First-principles data

Crystal, Space group, System, Theory, Result, expt.
wurtzite magnesium telluride, -, "W_{Mg} defect, 1 of 36 replaced", r²SCAN, calculated widest DOS gap near the Fermi level EF 1.114 eV; calculated HOMO-LUMO gap 0.000 eV, "undoped MgTe (β, wurtzite, P63mc): band gap 3.49 eV (direct)"
MgLaAgSi2, I-4m2, "(100) surface, 4.2 Å film", PET-OMAD-S (machine-learned potential), surface energy 1.04 J/m^2, -
orthorhombic ordered ZnSn0.5Si0.5N2, Pmn2_1, "Ge_{Si} defect, 1 of 4 replaced", PBEsol, substitution energy E_sub 2.37 eV, -
Hg8Zn4Se6Te3S3, Cm, -, Stillinger-Weber (force field), bulk modulus B 58 GPa, -